DFT results

r2SCAN meta-GGA predicts that hexagonal SrZnOTe [P63mc] (-0.75% biaxial strain in the (10-10) plane) has an energy relative to the unstrained cell of 0.758 meV/atom and a mean in-plane stress, positive in tension of -0.697 GPa.